Simulation summary

Ba2Au2SnAs (space group P-6m2), Ga on the As site, site fraction 1/4
functional: GGA-PBEsol
remark: doubtful
substitution energy E_sub: 0.99 eV

RhNi2Pt2 (space group C2/m)
functional: MACE-MPA-0 (machine-learned potential)
K0: 229 GPa

Cs4CdZnPb2 (space group C2/m), neutral missing Cd atom, 32-atom supercell
functional: r²SCAN
average outward movement of the atoms coordinating the defect site: -1.087 Å
maximum host-atom displacement Δr_max: 1.092 Å

VSnS4 (space group P21/c), neutral missing S atom (next to 1 S and 1 V), 24-atom supercell
functional: BLYP
D(E) averaged from about 0.4 eV below to about 0.4 eV above EF: 0.440 states/eV per atom
spin polarization near the Fermi level: 52.74 %
net spin magnetisation per cell: 4.293 μB
largest atomic spin magnetic moment: 1.362 μB

MnRu5Ga4 (space group P4/mmm)
functional: WC
D(E) averaged from about 0.2 eV below to about 0.2 eV above EF: 0.746 states/eV per atom
spin polarization near the Fermi level: 16.68 %
largest atomic spin magnetic moment: 2.833 μB

Ti6Pt7Al16 (space group Fm-3m)
functional: optPBE-vdW
D(E) averaged from about 0.4 eV below to about 0.4 eV above EF: 0.354 states/eV per atom

Mg9Si5 (space group P63/m), Au on the Mg site (4-fold site), site fraction 1/18
functional: r²SCAN
lattice parameter along the a axis: 7.120 Å
cell parameter along the c axis: 12.17 Å
mean distance between the dopant and its 4 nearest neighbours: 2.683 Å
relative change in mean atomic volume: -1.367 %

Ca4PtAu (space group P4/mmm), (101) surface, 12.1 Å film
functional: r²SCAN
D(E) averaged from about 0.2 eV below to about 0.2 eV above EF: 0.332 states/eV per atom